{"compound": "SnTaGe2", "space_group": "P3m1", "method": "PBE", "mass density [g/cm³]": 6.628, "mean nearest-neighbor separation [angstrom]": 2.575, "a [angstrom]": 4.227, "unit-cell parameter c [angstrom]": 7.203, "average distance from the Ta site to its 4 nearest neighbors [angstrom]": 2.563}
{"compound": "HFeS2", "space_group": "Cmcm", "method": "PBEsol", "mass density [g/cm³]": 3.772, "mean nearest-neighbor separation [angstrom]": 1.918, "a [angstrom]": 3.328, "lattice constant b [angstrom]": 14.66, "unit-cell parameter c [angstrom]": 4.366, "average distance from the S site to its first coordination shell [angstrom]": 2.057}
{"compound": "GaFe₂PrP", "space_group": "I4mm, #107", "method": "LDA", "remark": "doubtful", "mass density [g/cm³]": 7.747, "mean nearest-neighbor separation [angstrom]": 2.376, "a [angstrom]": 3.931, "unit-cell parameter c [angstrom]": 9.801, "average distance from the P site to its 4 nearest neighbors [angstrom]": 2.169}
{"compound": "ZnMnSSe", "space_group": "R3m", "method": "PBEsol", "remark": "not the ground state", "mass density [g/cm³]": 5.553, "mean nearest-neighbor separation [angstrom]": 2.562, "a [angstrom]": 3.644, "unit-cell parameter c [angstrom]": 18.05, "average distance from the Zn site to its 6 nearest neighbors [angstrom]": 2.582}
{"compound": "MnGeO4", "space_group": "Cmmm", "method": "PBE", "remark": "not the ground state", "mass density [g/cm³]": 5.497, "mean nearest-neighbor separation [angstrom]": 1.896, "a [angstrom]": 6.296, "lattice constant b [angstrom]": 6.344, "unit-cell parameter c [angstrom]": 2.898, "average distance from the Ge site to its 6 nearest neighbors [angstrom]": 1.913}
{"compound": "GeSi2", "space_group": "P3m1", "method": "PBEsol", "mass density [g/cm³]": 3.395, "mean nearest-neighbor separation [angstrom]": 2.374, "a [angstrom]": 3.902, "unit-cell parameter c [angstrom]": 19.11, "average distance from the Ge site to its 4 nearest neighbors [angstrom]": 2.412}
{"compound": "cubic GaMn₃", "space_group": "Fm3̄m, #225", "system": "(001) biaxial strain, ε = -0.5%", "method": "PBE", "remark": "not the ground state", "mass density [g/cm³]": 8.197, "mean nearest-neighbor separation [angstrom]": 2.490, "shortest Mn nearest-neighbour distance [angstrom]": 2.490, "longest Mn bond length in the first coordination shell [angstrom]": 2.490, "perpendicular strain ε⊥ along the (001) normal [%]": 0.872, "experimental value": "unstrained GaMn3 (tetragonal, I4/mmm): density = 7184 kg/m³, or 7.184 g/cm³ (300 K, from X-ray cell)"}
{"compound": "B2 GdMg", "space_group": "Pm3̄m, #221", "method": "PBEsol", "mass density [g/cm³]": 5.582, "mean nearest-neighbor separation [angstrom]": 3.274, "a [angstrom]": 3.780, "average distance from the Gd site to its 8 nearest neighbors [angstrom]": 3.274, "experimental value": "density = 5.442 g/cm³ (CsCl type, powder, 302 K, X-ray diffraction), a = 3.812 Å (CsCl type, powder, 302 K, X-ray diffraction)"}